Compound	Space group	Case	Functional	Enthalpy of formation [eV per atom]	measured
CdTe	Pa-3	-	HSE06+D3	-0.43	CdTe (zincblende, F-43m): formation enthalpy = -22.1 kcal/mol, or -0.479 eV/atom
Ta3BC2	Pmmn	-	DFT-r2SCAN	-0.73	-
Bi<sub>4</sub>IrO<sub>9</sub>	R-3c	-	DFT-r2SCAN	-1.10	-
Li2SrCr2Se5	P1	-	DFT-r2SCAN	-1.34	-
CuSn<sub>2</sub>O<sub>3</sub>	P2<sub>1</sub>	spin polarisation off	r2SCAN+rVV10	-1.41	-
Rb<sub>2</sub>BaTe<sub>2</sub>O<sub>8</sub>	P-1	-	DFT-r2SCAN	-1.66	-
Ca3N2	Pn-3m	-	r2SCANh	-0.50	Ca3N2 (Ia-3): formation enthalpy = -431 kJ/mol (single crystal, 298 K)
BeCN2	Cc	-	DFT-r2SCAN	-0.49	-
LaV<sub>3</sub>SiBi	R-3m	-	DFT-r2SCAN	-0.41	-
Mn5Ga2	I4/mmm	-	DFT-PBEsol	-0.04	-
Rb<sub>3</sub>VS<sub>4</sub>	I-43m	-	r2SCAN+rVV10	-1.33	-
Zr<sub>2</sub>TiBi	I4/mcm	-	DFT-r2SCAN	-0.32	-
Fe<sub>2</sub>PdPt	P4/mmm	-	DFT-r2SCAN	-0.23	-
Be2PdBr6	P21/c	-	optB86b-vdW	-0.76	-
La<sub>2</sub>Sc<sub>3</sub>Ni<sub>5</sub>	P2<sub>1</sub>/m	-	DFT-r2SCAN	-0.37	-
InSbSiSe<sub>5</sub>	Pc	-	r2SCAN+rVV10	-0.48	-
Ta<sub>2</sub>Ir<sub>5</sub>Si	P4/mbm	spin polarisation off	DFT-r2SCAN	-0.65	-
Hg<sub>2</sub>ZnO<sub>2</sub>	C2	-	DFT-r2SCAN	-0.76	-
BaI<sub>2</sub>	Fm-3m	-	DFT-r2SCAN	-2.08	BaI2 (Pnma): formation enthalpy = -602 kJ/mol (298 K)
Mo<sub>4</sub>RuB<sub>4</sub>	C2/m	-	DFT-r2SCAN	-0.43	-
YZn<sub>4</sub>Ge<sub>2</sub>	Pbam	-	DFT-r2SCAN	-0.20	-
YNi<sub>2</sub>Au<sub>3</sub>	Pca2<sub>1</sub>	-	DFT-r2SCAN	-0.44	-
Mo<sub>3</sub>Al<sub>4</sub>B<sub>2</sub>	Cmmm	-	DFT-r2SCAN	-0.37	-
Lu<sub>3</sub>Be<sub>2</sub>Si<sub>3</sub>	Cmcm	-	DFT-r2SCAN	-0.62	-